Si(100)-(2×1) surface with every surface dimer terminated by one Cl per atom, etch step (*Ge)2(*SiCl)SiCl + Cl(g) → (*Ge)2SiCl2 + *SiCl• (Cl• breaking the Si-Si dimer bond; Ge in place of two of the site's Si neighbours), simulation cell with a 1.18 nm² cross-section parallel to the surface | HSE06-D3(BJ)//r2SCAN+rVV10 (remark: not checked against measurements; without the halogen atom's spin-orbit coupling) | adsorption energy before reaction (negative if bound) -0.24 eV
gas-phase reaction GaH2(SiH3) → GaH + SiH4 | ωB97M(2)//PBE0-D3(BJ) (remark: not checked against measurements) | activation enthalpy at 298 K (one step) 159.2 kJ/mol
Ru at the coincidence interface of Ir(111) with O-terminated α-quartz SiO2(0001), one solute atom per 0.83 nm², matched at 13:4 surface cells, rotated by 13.9°, SiO2 strained by -0.4% and -0.4% | DFT (r2SCAN) (remark: not checked against measurements; an idealized interface, with no sites tried inside the SiO2; the partner has distorted; the fracture surfaces are metastable; the bare oxygen-rich face may have a lower form) | free-surface segregation energy from a substitutional site in bulk Ir (negative if bound) (solute on the Ir fracture surface) -0.11 eV
MgF2(110), ligand transfer F* + BCl3 → Cl* + BFCl2, which hands Cl to a top Mg atom (originally bonded to 5 F), simulation cell with a 1.58 nm² cross-section parallel to the surface | r2SCAN+rVV10 (remark: the ligand ends on another atom) | zero-point correction to the reaction energy (from the separated reactants to the separated products) 0.01 eV
gas-phase negative ion formation via e⁻ + C2HF3 → C2F3 + H⁻, parent molecule: trifluoroethylene | ωB97M-V//ωB97X-D3(BJ) (remark: not checked against measurements) | thermochemical threshold energy at 0 K 4.28 eV
TiN(001)/m-HfO2(010)/TiN(001) stack, Hf atom (bonded to 5 O at 2.06 to 2.28 Å, 1 F at 2.10 Å and 1 N at 2.45 Å; bonded to the added F; 2.6 Å into the monoclinic HfO2(010) from the electrode's outer plane) at F on O's site (2.1 Å into the monoclinic HfO2(010) from the electrode's outer plane) in a stack | LAK ΔSCF on r2SCAN geometries (remark: atoms' shifts narrowly missed their lab check; one small model of the interface; the stack has a lower, rebuilt form; includes a wider rearrangement of the stack; atoms move off their sites; a final state screened by an electron from the metal, up to 1 eV under the poorly screened one; the oxide's binding energies are probably too high) | difference of the Hf 4f binding energy from that of gaseous HfF4 (the solid's counted from the Fermi level, and the gas's from the vacuum level) -7.91 eV
pristine m-HfO2(001), ordered monolayer of the sulfonic acid C8H18O3S (R-SO3H → RSO3* + H*, R = octyl, H* on a surface anion), areal density 3.79 nm⁻², 1-molecule supercell | rev-vdW-DF2 | number of gauche bonds in the tails 0 per cell | mean number of bonds to the surface 3 per molecule | mean bond length from the molecule's O to the surface's Hf 2.36 Å
La5Pb3P [P63/mcm], r2SCAN structure | hybrid DFT (HSE06) (remark: its Fermi surface is small, so slight doping could change this greatly; this method found a gap on its coarse mesh, which may be false) | product ρλ of resistivity and mean free path (constant mean free path, along a) 379 ×10⁻¹⁶ Ω m² | product ρλ of resistivity and mean free path (constant mean free path, along c) 308 ×10⁻¹⁶ Ω m² | product ρλ of resistivity and mean free path (constant mean free path, from the conductivity's mean over directions) 352 ×10⁻¹⁶ Ω m²
the fcc Rh(111) / 7 atomic planes of bcc W(110) / fcc Rh(111) junction, listed from the bottom up, matched at 6:5:6 surface cells, strained by up to 2.6%, each crystal's close-packed rows turned from the last one's by 19° then 19°, the two leads twinned | DFT-PBEsol (remark: the same calculation in r2SCAN missed its lab check; an idealized interface) | work of adhesion (between the W and the upper Rh) 5.50 J/m²
gas-phase abstraction from MoO2F2 by SiH3 to form MoO2F and SiH3F | transition-state theory with Eckart tunneling on CCSD(T)//ωB97X-D3(BJ) (remark: not checked against measurements; a far lower saddle may exist; overstated, as the saddle lies below the reactants; its basis overbinds saddles with such heavy atoms, so the barrier is probably too low) | log10 of the rate constant in cm³ molecule⁻¹ s⁻¹ (100 °C, high-pressure limit) -13.1 | log10 of the rate constant in cm³ molecule⁻¹ s⁻¹ (200 °C, high-pressure limit) -13.2 | log10 of the rate constant in cm³ molecule⁻¹ s⁻¹ (300 °C, high-pressure limit) -13.2 | log10 of the rate constant in cm³ molecule⁻¹ s⁻¹ (400 °C, high-pressure limit) -13.2
Ti2N [P42/mnm], O trapped at a vacancy of Ti, O next to 5 Ti and 2 N, including the vacancy's formation, O taken from H2O with release of H2, removed Ti referred to the pure element | RPBE on rescaled r2SCAN geometries (remark: not checked against measurements) | solution energy (without zero-point energy) 1.89 eV | solution energy (with zero-point energy from r2SCAN) 1.67 eV
dissociative ionization of gas-phase WOBr2 by electron impact to give WBr2⁺ + O + 2e⁻ | PBE0-D3(BJ)//ωB97X-D3(BJ) (remark: not checked against measurements; a ground state's spin is unsure) | thermochemical threshold energy at 0 K 15.34 eV
the gas-phase dissociation (SiH2O)3 → H5O3Si3 (SMILES O1[SiH]O[SiH2]O[SiH2]1) + H, parent molecule: cyclotrisiloxane | CCSD(T)//ωB97X-D3(BJ) (remark: not checked against measurements) | bond dissociation energy at 0 K 4.05 eV
polar orthorhombic (Pca21) ZrO2 with Ba on 3.12% of the cation sites and compensating vacancies on 1.56% of the O sites, stress-free, one quasi-random Zr31BaO63 cell, uniform polarization reversal with oxygen crossing the cation planes, through Pbcm | DFT (LDA) (remark: not checked against measurements) | switching barrier 127.6 meV per formula unit | energy of the reversed state relative to the start, with the dopants left in place -0.1 meV per formula unit | spontaneous polarization (half the charge switched along c) 63.2 μC/cm²
Langmuir–Hinshelwood step Al(CH3)2* + MoCl5* → Al(CH3)2Cl* + MoCl4* on Mo(111) | harmonic transition-state theory on optB88-vdW//rev-vdW-DF2 (remark: the same calculation in rev-vdW-DF2 missed its lab check on barriers; a lower minimum lies just before the saddle; no saddle was found on the path; further bonds break past the saddle) | log10 of the forward rate constant in s⁻¹ (200 °C, per site at unit coverages) 13.0 | log10 of the forward rate constant in s⁻¹ (300 °C, per site at unit coverages) 13.1 | log10 of the forward rate constant in s⁻¹ (400 °C, per site at unit coverages) 13.1
4H-carborundum, point defect Ca_Si, Si(k) site, total magnetization 1 μ_B (q = +1) and 2 μ_B (q = 0) | DD-r2SCAN (remark: the spin is unsure; may be a broken-symmetry spin state; such values missed their lab check) | emission width at 0 K (electron capture at charge +1) 0.27 eV